Computed values

monoclinic Cu2Al2S3Se (C2) by MS2 (remark: doubtful: it includes the strain energy of another functional's geometry) -> formation energy -0.80 eV/atom